Calculated properties

compound, symmetry, system, theory, result
AuAlSe₂, "R3̄m, no. 166", -, AM05, theoretical smallest direct gap 1.541 eV
KAuO₂, "Cmcm, no. 63", +1.5% biaxial strain in the (001) plane, DSH, theoretical smallest direct gap 5.830 eV
GaB₂N₂P, "I4̄m2, no. 119", on the lattice of AlB2N2P, PBE0, theoretical smallest direct gap 2.703 eV
BiAlO3, Cm, -, HSEsol, theoretical smallest direct gap 3.753 eV
VF5, Cc, at 2 GPa, HSE06+D3(BJ), theoretical smallest direct gap 5.455 eV
tetragonal scheelite BiVO₄, -, -1% uniaxial strain along [001], rMS-RPBEl, theoretical smallest direct gap 2.369 eV
SrCa₅O₆, "C2/m, no. 12", -1.5% biaxial strain in the (001) plane, HISS, theoretical smallest direct gap 6.313 eV
AgHS, Aem2, -0.75% biaxial strain in the (100) plane, HSE06+D3, theoretical smallest direct gap 3.573 eV; energy relative to the unstrained structure -0.028 meV atom⁻¹; mean in-plane stress (negative in compression) -0.109 GPa
Sc₃GaO₆, "P3̄m1, no. 164", -, HSE06, theoretical smallest direct gap 4.041 eV
Ba2LaO3F, P4/nmm, -, HSEsol, theoretical smallest direct gap 3.824 eV; harmonic mean of the directional hole effective masses 1.139 m_0
CdIn2SiN4, I-42m, -, PBEsol, theoretical smallest direct gap 0.881 eV
AuBiS2, R-3m, "+1.5% biaxial strain in the (0001) plane, other dimensions held", PBEsol, theoretical smallest direct gap 1.334 eV